Simulation summary

When AlCrSe3 in Pnma is calculated with DFT (r2SCAN), the mean onsite force constant of the aluminum atoms is 178 N/m, the mean onsite force constant of the chromium atoms is 161 N/m and the mean onsite force constant of the selenium atoms is 136 N/m.
When orthorhombic Be1 Hg1 S2 in Pna21, orthorhombic is calculated with DFT (r2SCAN) (remark: signs depend on the cell's orientation), the piezoelectric stress coefficient e15 is 0.22 C/m2, the piezoelectric stress coefficient e24 is 0.25 C/m2, the piezoelectric stress coefficient e31 is 0.20 C/m2, the piezoelectric stress coefficient e32 is 0.26 C/m2 and the piezoelectric stress coefficient e33 is -0.30 C/m2.
We ran r2SCAN with spin–orbit coupling on electrons in Cd4TeSe2S in I-42m and found that its maximum power factor per unit relaxation time (PF/τ) at 300 K is 1.3 ×10¹⁰ W/(m K² s), its maximum power factor per unit relaxation time (PF/τ) at 600 K is 3.5 ×10¹⁰ W/(m K² s) and its maximum power factor per unit relaxation time (PF/τ) at 900 K is 6.3 ×10¹⁰ W/(m K² s).
We ran DFT (r2SCAN) on K2ZnF4 in I4/mmm (at 300 K) and found that its lattice thermal conductivity along the a axis is 2.3 W/m-K, its κ_L,b is 2.3 W/m-K and its lattice thermal conductivity along the c axis is 1.7 W/m-K.
When tetragonal Ba1 Pt2 S3 in P41212, tetragonal is calculated with DFT (r2SCAN), the mean onsite force constant of the barium atoms is 41 N/m, the mean onsite force constant of the platinum atoms is 259 N/m and the mean onsite force constant of the sulfur atoms is 188 N/m.
When electrons in SrAg6F8 in R-3 is calculated with HSE06 with spin–orbit coupling, the S (900 K, doping 1e+18 cm⁻³) is -578 μV/K, the S (900 K, doping 1e+19 cm⁻³) is -381 μV/K, the S (900 K, doping 1e+20 cm⁻³) is -193 μV/K and the S (900 K, doping 1e+21 cm⁻³) is -59 μV/K.
When cubic chromium (Cr) in Pm-3n, cubic (at 300 K) is calculated with DFT (r2SCAN), the wavenumber below which modes carry 50% of the heat in a polycrystal with 100 nm grains is 186 cm^-1 and the wavenumber below which modes carry 90% of the heat in a polycrystal with 100 nm grains is 277 cm^-1.
When spinel ZnGa2O4 in Fd-3m is calculated with DFT (r2SCAN), the temperature coefficient of the valence band edge at 300 K (fixed lattice) is 0.25 meV/K, the fixed-lattice zero-point renormalisation of the valence band edge is 254 meV and the fixed-lattice ΔE_VBM(300 K) is 288 meV.